Computed values

According to r2SCAN, CaYPdPt (Amm2) has an avg. Bader charge (Ca) of 1.36 e, an avg. Bader charge (Y) of 1.72 e, an avg. Bader charge (Pd) of -1.32 e and an avg. Bader charge (Pt) of -1.76 e.
According to r2SCAN, NdPdSn (Pnma) has a Nd 5d partial density of states at the Fermi level per eV per Nd atom of 0.75, a Pd 4d partial density of states at the Fermi level per eV per Pd atom of 0.30, a Sn 5s partial density of states at the Fermi level per eV per Sn atom of 0.032 and a Sn 5p partial density of states at the Fermi level per eV per Sn atom of 0.65.
According to r2SCAN+rVV10, Cs2RbBi2Br9 (P321) has a calculated electronic band gap of 2.85 eV.
At the r2SCAN level, VNiAl2 (P4/mmm) shows a formation energy per atom of -0.42 eV/atom.
At the r2SCAN level, Sc2SnSe4 (Cmcm) shows a formation energy per atom of -1.49 eV/atom.
At the r2SCAN level, ThCoGa (P-62m) shows an average interband contribution to Im(ε) in the 800–2500 nm range of 46.
According to r2SCAN+rVV10, CsRbTl2Te2 (P-3m1) has a cesium 5p occupation number per atom of 5.9, a normalized first moment of the occupied Cs 5p projected density of states about the VBM of -9.26 eV, a rubidium 4p occupation number per atom of 6.0, a normalized first moment of the occupied Rb 4p projected density of states about the VBM of -12.03 eV, a thallium 6s occupation number per atom of 1.9 and a normalized first moment of the occupied Tl 6s projected density of states about the VBM of -5.33 eV.
At the r2SCAN level, Ca2Pd3ZnGe4 (P-4m2) shows an ε″ (interband, 0.5 eV) of 77, an ε″ (interband, 0.75 eV) of 38, an ε″ (interband, 1 eV) of 24, an ε″ (interband, 1.25 eV) of 21, an ε″ (interband, 1.5 eV) of 18 and an ε″ (interband, 2 eV) of 9.2.
According to r2SCAN, Ru2WSi (P4/mmm) has a D(EF) with spin-orbit interaction of 0.51 per eV per atom and a spin-orbit-corrected cohesive energy E_coh of 6.47 eV/atom.
At the r2SCAN level, Nb12Bi3Sb (Pmmm) shows a C11 of 312 GPa, a C12 of 101 GPa, a C13 of 102 GPa, a C22 of 312 GPa, a C23 of 101 GPa and a C33 of 311 GPa.
At the r2SCAN level, RhPd3Sb2 (Ibam) shows an optical reflectivity R at 450 nm of 47 %, an optical reflectivity R at 550 nm of 56 %, an optical reflectivity R at 633 nm of 59 % and an optical reflectivity R at 650 nm of 60 %.
At the r2SCAN level, PdSn4 (P4/nbm) shows an unscreened Drude plasma energy of 5.43 eV, an energy of the lowest plasmon mode of 13.30 eV, a −ε′/ε″ (633 nm) of 0.84, a solar absorptance αs (opaque) of 25 %, a luminous transmittance of a 10 nm thick film of 16 % and a width of the energy range where the principal components of Re ε differ in sign of 0.00 eV.
According to r2SCAN, Li2Al2Si3O10·2H2O (Fdd2) has a C11 of 52.0 GPa, a C12 of 35.9 GPa, a C13 of 26.1 GPa, a C22 of 78.9 GPa, a C23 of 22.8 GPa and a C33 of 101 GPa.
According to r2SCAN, EuZnPH (P6_3mc) has a magnetization of 1.17 T and a spin polarization ratio at the Fermi level of 85 %.
According to r2SCAN+rVV10, Rb3Ce2CdS6 (C2/m) has a formation energy per atom of -1.74 eV/atom.
According to HSE06, Y6AgGe2S14 (P1) has a size of the largest magnetic moment inside any silver atomic sphere of 0.23 Bohr magnetons and a size of the largest magnetic moment inside any sulfur atomic sphere of 0.14 Bohr magnetons.